DFT results

Compound  Space group  Case  Functional  E_vac − E_CBM [eV]
SnPt2O6  C2/m  freestanding sheet, thickness 1 layer  rVV10  5.56